{"compound": "MoSTe", "space_group": "P3m1", "method": "PBE", "calculated gap between filled and empty levels [eV]": 0.000}